Sn2GeSiO8 [C2/m] by DFT (PBEsol) => transverse elastic wave velocity in the polycrystal 4.322 km s⁻¹, Debye temperature derived from elastic moduli 657.6 K